Calculated properties

Within r2SCAN meta-GGA, wurtzite InSb (+1.5% axial strain along [1-100] at fixed cross-section) is found to have a ΔE vs. the undeformed cell of 1.697 meV/atom and a uniaxial stress (tension positive) of 1.038 GPa.

Within PBE+U, Ca3Os2MnO9 in Cmcm, orthorhombic is found to have a largest atomic spin magnetic moment of 4.410 μ_B.